Simulation summary

Within HSE, ordered Mg₀.₂₅Cd₀.₇₅S₀.₇₅Te₀.₂₅ in No. 31 is found to have a calculated direct band gap of 2.353 eV.
Within HSEsol, ordered Sc₀.₇₅Ga₀.₂₅N in No. 12 (in the unit cell of Sc₃InN₄) is found to have a calculated direct band gap of 2.263 eV.